First-principles data

Formula	Space group	System	Functional	Result
Ta3Si	I-4	-	AM05	average DOS within approximately ±0.4 eV of the Fermi level 0.664 states/eV per atom
rhombohedral CoAg₂Al₂	R3m	spins ferromagnetic	r²SCAN	average DOS within approximately ±0.4 eV of the Fermi level 0.353 states/eV per atom; spin polarization around the Fermi energy -15.94 %; highest spin magnetic moment among all atomic sites 1.617 Bohr magnetons